DFT results

Calculations on SiCl<sub>2</sub>(a) → SiCl(a) + Cl(a) on the Ru(0001) surface with a preadsorbed silicon density of 15.7 atoms/nm² (surface cell area 1.02 nm²) with rev-vdW-DF2 (remark: not checked against measurements; the layer is metastable) yield a reaction energy E<sub>rxn</sub>, non-interacting separate adsorbates of -0.19 eV.